First-principles data

crystal, space group, system, theory, remark, result
Cd2HgTe3, I-4m2, "(100) surface, 7.1 Å film", WC, -, EA 4.08 eV
Ti2Mo2CN3 (100), Imm2, 5.7 Å film, DFT (PBEsol), -, theoretical electronic band gap 0.00 eV
LiLaCdP2, Pmmm, "Ga-on-Cd substitution, 16.7% Ga", r2SCAN meta-GGA, -, density of states within about 0.4 eV of the Fermi energy 0.253 states/eV per atom
Mg2ZnCdCl8, P-1, -, DFT-LDA, doubtful, reciprocal of the direction-averaged inverse hole effective mass 1.246 mₑ
epsilon-FeSi, P213, "(001) surface, 6.7 Å film", PET-OMat-S (machine-learned potential), -, specific surface energy 2.20 J/m2
ScGe2SbTe5, P3m1, "neutral Sb-on-Ge antisite (site 2 of 2), 36-atom cell, from the pure elements", rVV10, -, defect formation energy 0.80 eV
ScInN2 (110), P4/mmm, 11.4 Å film, HSE06 hybrid DFT, -, theoretical electronic band gap 0.91 eV
TiTaNb4N6, P3m1, -, PET-MAD-S 1.6 (machine-learned potential), -, Voigt–Reuss–Hill shear modulus 209.2 GPa; VRH Young's modulus 491.5 GPa; elastic stiffness c11 505.9 GPa; elastic stiffness c12 114.9 GPa; elastic stiffness c13 93.02 GPa; elastic stiffness c33 666.3 GPa
Ti3NiSi4, Pm, -, MS2, -, density of states within about 0.4 eV of the Fermi energy 0.544 states/eV per atom
rhombohedral YOF, R-3m, "(0001) surface, 18.8 Å film", DFT-LDA, -, VBM depth below vacuum 6.71 eV
Mo3S4Se2, Cm, "two-dimensional (2D) nanosheet, 1 layer", DFT-LDA, doubtful, reciprocal of the direction-averaged inverse hole effective mass 0.619 mₑ
Mn3Fe3SbP2, P-6, -, r2SCAN meta-GGA, doubtful: the cell and its end members may not have kept one structure, energy relative to the composition-weighted average of MnFeP and MnFeSb in their P-62m forms 3.611 meV per atom
WNbSi4 (001), I4_1/amd, 12.0 Å film, DFT (PBE), -, density of states within about 0.2 eV of the Fermi energy 0.422 states/eV per atom
NiCuAl, P3m1, "(11-20) surface, 5.3 Å film", DFT (PBEsol), -, specific surface energy 1.82 J/m2
Li2TaNbO6, R-3, -, DFT (PBE), -, reciprocal of the direction-averaged inverse hole effective mass 1.849 mₑ; Voigt–Reuss–Hill shear modulus 98.20 GPa; VRH Young's modulus 239.7 GPa; elastic stiffness c11 263.6 GPa; elastic stiffness c12 49.66 GPa; elastic stiffness c13 97.64 GPa
K2PdF4, I4/mmm, -, revPBE, -, enthalpy of formation -2.13 eV per atom